formula; space group; functional; result
Al2PAs; No. 160; PBE; "single-crystal elastic constant C13 37.32 GPa; single-crystal elastic constant C33 149.4 GPa; single-crystal elastic constant C44 38.25 GPa; Poisson's ratio (Hill) 0.257; empirical Vickers hardness estimate 6.539 GPa; aggregate compressional wave velocity V_P 6.647 km/s"
Hf3ZrO8; P1; r²SCAN; mean atomic volume 11 Å^3/atom
Sn2SSe; Pmn21; rev-vdW-DF2; calculated energy band gap 0.6 eV
La2TiScO6; P4/mmm; PET-OMat-S (machine-learned potential); mean atomic volume 13 Å^3/atom